C12H20CuN12Na2O18 [P-1] / r2SCAN+rVV10 / absolute difference between majority- and minority-spin VBM energies: 0.83 eV / fully spin-polarised energy range at the bottom of the conduction band: 1.92 eV
cubic YCrF6 [Fm-3m] / r2SCAN+U shifted to the HSE06 gap / static refractive index n(0): 1.42 / clamped-ion dielectric permittivity ε(∞): 2.02 / refractive index at 589 nm: 1.43 / Abbe value: 74 / energy at which direct absorption first reaches 1 per micrometre: 6.91 eV / computed onset energy in excess of the band gap Eg: 1.15 eV
cubic rubidium perchlorate [F-43m] / r2SCAN shifted to the HSE06 gap / energy at which direct absorption first reaches 10 per micrometre: 9.08 eV / direct-transition absorption coefficient α(589 nm): 0.00 per μm / ideal solar cell efficiency η (thickness L = 0.5 μm, direct absorption): 0.0 %
hexagonal KCoCl3 [P63/mmc] / r2SCAN+U shifted to the HSE06 gap / static refractive index n(0): 1.71 / clamped-ion dielectric permittivity ε(∞): 2.92 / refractive index at 589 nm: 1.73 / Δn (long-wavelength limit): 0.027 / Δn(589 nm): 0.029 / Abbe value: 40
orthorhombic ZrAgAl [Cmcm] / r²SCAN (remark: metallic, and in good metals electrons carry most of the heat) / K/G: 2.22 / longitudinal sound velocity: 5.13 km/s / shear-wave speed cs: 2.72 km/s / vm: 3.04 km/s / Debye temperature: 343 K / minimum lattice thermal conductivity: 0.84 W m-1 K-1
tetragonal LaScMg2 [P4/mmm] / r²SCAN / absorptive part ε2 of the interband dielectric function averaged from 800 to 2500 nm: 37
orthorhombic ordered Mg1.5Zn1.5Pd [Cmcm] / r²SCAN / absorption cross section per unit volume of a small sphere in water from 400 to 700 nm: 20 μm²/μm³ / absorption cross section per unit volume of a small sphere in water from 700 to 1350 nm: 2.2 μm²/μm³
LaNiSb [I41md] / r²SCAN / minimum Ni–Sb interatomic distance: 2.51 Å / minimum La–Sb interatomic distance: 3.32 Å